First-principles data

We ran vdW-DF2 on ZnV2O4 in R3m (spins alternating (11-20) planes) (remark: doubtful: the cells may be in different spin or electronic states, so their differences needn't come from the stated change) and found that its magnetic moment is 0.02 μB per atom.
We ran PBEsol on Ce2AgAuSn2 in P3m1 and found that its magnetic moment is 0.33 μB per atom.
When MnIr3Al2 in P-3m1 (spins up-down-up-down) is calculated with PBEsol, the magnetic moment is 0.00 μB per atom.
We ran rev-vdW-DF2 on SnReSe4 in P2/m and found that its magnetic moment is 0.13 μB per atom.
When Co2Ni2Cu3 in Imm2 is calculated with LDA, the magnetic moment is 0.56 μB per atom.
We ran PBEsol+SOC on KSmSe2 in R-3m and found that its magnetic moment is 1.24 μB per atom.
We ran r²SCAN+rVV10 on Zr2PdMn3Al2 in P3m1 and found that its magnetic moment is 1.25 μB per atom.
When CaV2S4 in Pnma is calculated with r2SCAN, the magnetic moment is 0.57 μB per atom.
We ran r²SCAN+rVV10 on Mn7Fe2O6 in C2/m (on the lattice of Mn7Ga2O6) and found that its magnetic moment is 2.17 μB per atom.
When SrMg2NiF8 in P2/m (spins 120° spiral) is calculated with rVV10+U, the magnetic moment is 0.00 μB per atom.
We ran PBEsol on MnCoAl4O8 in F-43m (remark: not the ground state) and found that its magnetic moment is 0.57 μB per atom.
When CoNi6Sb in P4/mmm (+0.5% biaxial strain in the (110) plane) is calculated with GAM, the magnetic moment is 0.56 μB per atom.